compound & space group & experiment & functional & E$_f$ [eV per atom] \\
\hline
ZnSn$_2$Sb$_3$ & P-4m2 & - & r²SCAN+rVV10 & 0.20 \\
Sc$_2$SiTe & I4$_1$/amd & - & r2SCAN & -1.02 \\
Y3MnO7 & C2221 & - & r2SCAN & -3.15 \\
CuGaI$_4$ & I-4 & - & r2SCAN & -0.48 \\
LiCd$_2$InS$_4$ & Cm & - & r²SCAN+rVV10 & -0.94 \\
HgSnAs2 & I-42d & - & r2SCAN & -0.05 \\
Er$_2$NiGe & P2$_1$/m & - & r2SCAN & -0.76 \\
Ta$_2$NbSe$_2$S$_4$ & Cm & - & r²SCAN+rVV10 & -1.13 \\
δ-tungsten mononitride & P-6m2 & formation enthalpy = -24.5 kJ/mol (δ, WC-type, 298 K) & PBEsol & -0.28 \\
CaPt$_5$ & P6/mmm & - & r2SCAN & -0.59 \\
K$_2$HgGeSe$_4$ & I-42m & - & HSEsol & -0.81 \\
Mn2PdS4 & Fd-3m & - & r2SCAN & -0.74 \\
Ti$_6$N & P-31m & - & r2SCAN & -0.60 \\
kesterite Cu$_2$ZnGeTe$_4$ & - & - & r²SCAN+rVV10 & -0.21 \\
Ti5Ga3O & P63/mcm & - & r2SCAN & -1.07 \\
La$_2$CF & R-3m & - & r2SCAN & -1.67 \\
Cs2HgI4 & P21/m & - & r²SCAN+rVV10 & -1.20 \\
Sr3TiNb4O15 & Pc & - & r2SCAN & -3.16 \\
Mg$_2$Cd$_3$Se$_5$ & I-4m2 & - & HSE06 & -1.02 \\
Ba$_2$CdGe$_3$ & C2/m & - & r2SCAN & -0.58 \\
cryolite (sodium hexafluoroaluminate) & - & formation enthalpy = -792.76 kcal/mol (cryolite, powder, 298.15 K, HCl solution calorimetry) & r2SCAN & -3.40 \\
Ta3SiN4 & Pm-3m & - & r2SCAN & -0.53 \\
HfPtSn & F-43m & - & r²SCAN+rVV10 & -1.09 \\
Cd$_3$BeS$_4$ & I-42m & - & r2SCAN & -0.88 \\